{"compound": "(2×1)-reconstructed Si0.5Ge0.5(100) surface with every dimer atom capped by a single Cl", "system": "one impact of a neutral 15 eV Ar atom, incident along the surface normal, aim point 0.1 Å from the topmost Si, trajectory 0.64 Å from Cl (1.9 Å above the top) and 0.10 Å from a top Si, T = 0 K", "method": "r²SCAN molecular dynamics", "remark": "not checked against measurements; one trajectory, not a mean", "kinetic energy of the reflected Ar [eV]": 0.22, "share of its energy that the reflected Ar keeps [%]": 1.4, "exit angle of the reflected Ar (from the normal) [degrees]": 33, "scattering angle of the reflected Ar (from its incident direction) [degrees]": 147}
{"compound": "(100)-oriented Si slab with a 2×1 reconstruction and every dimer atom singly terminated by Cl", "system": "one impact of a neutral 50 eV Ar atom, incident at 55° from the normal, on a line that passes 0.91 Å from Cl 1.9 Å above the top and 1.65 Å from Si 1.2 Å below the top, slab at 0 K", "method": "PBEsol molecular dynamics", "remark": "not checked against measurements; one trajectory, not a mean", "kinetic energy of the reflected Ar [eV]": 5.34, "share of its energy that the reflected Ar keeps [%]": 10.7}